DFT results

According to DFT-PBEsol, monoclinic Ga2 N7 Sc5 [C2/m, No. 12] has a volume of 10.7 Å³ per atom.

At the DFT-PBEsol level, rhombohedral Al2 Ga2 N3 P1 [R3m, No. 160] shows a volume of 12.8 Å³ per atom.

At the DFT-r2SCAN level, LiAlS2 [I-42d] shows a volume of 19.7 Å³ per atom.

At the MACE-MPA-0+D3(BJ) (machine-learned potential) level, rock-salt magnesium selenide shows a volume of 19.9 Å³ per atom.